Calculated properties

[HISS] a Si dangling bond (backed by two Si and one Ge) near the interface of SiO2 on Si0.5Ge0.5(001) strained to Si, 0.8 Å into the Si0.5Ge0.5 from interface 2, total charge 0, reaction: Si• + HCl → Si-Cl + H (remark: one path at one site in one model; the released atom ends up bonded, not free; not checked against measurements): energy of the initial state relative to the neutral dangling bond alone and HCl in the gas = 1.32 eV, energy of the final state relative to the neutral dangling bond alone and HCl in the gas = 0.36 eV
[HSE06] a Ge dangling bond (backed by three Ge) near the interface of GeO2 on Ge(001), 1.5 Å into the Ge from interface 2, total charge 0, reaction: Ge• + HCl → Ge-Cl + H (remark: one path at one site in one model; the released atom ends up bonded, not free; an end point may not be fully relaxed; the path dips below its start; the reactants have a lower arrangement; not checked against measurements): energy of the initial state relative to the neutral dangling bond alone and HCl in the gas = 1.41 eV